formula & system & method & remark & log10 of the equilibrium fractional coverage of the molecular (non-dissociated) precursor state at 250 °C, ignoring its reactions \\
\hline
amorphous SiO2 with 4.1 OH per nm² & Mo(CO)6 adsorbed on a full inhibitor layer of butyltrihydroxysilane (bound by Si(nBu)(OH)3 + H* → SiC4H11O2* + H2O; 2.8 per nm²), 1.45 nm² cell, gas at 10 Pa & transition-state theory on HSE06-D3(BJ)//r2SCAN+rVV10 & not checked against measurements; one patch of a glass that a learned potential made; the slab has a lower form; with estimated vibrations & -6.5 \\